Within LDA on r2SCAN+rVV10 geometries, an isolated slab with 8 metal-atom layers built from bulk P21/c Hf₀.₅Zr₀.₅O₂ in the (011) orientation (Hf and Zr in alternate planes, with 3 × (O replaced by 2 F) on each face per 38 Å² cell) (remark: not checked against measurements) is found to have an abs. face-to-face vacuum-level offset of 0.00 eV. Within r2SCAN+rVV10, an unsupported (110) nanosheet of 10 cation layers taken from cubic rock-salt ZnO (Fm-3m) (2×2 cell, with 3 HF taken up on each face per 51 Å² cell) (remark: not checked against measurements; sensitive to the arrangement of H) is found to have an abs. face-to-face vacuum-level offset of 0.00 eV and an ionisation potential shift relative to the clean slab (measured from the bulk valence band maximum, averaged over the two faces) of 0.39 eV.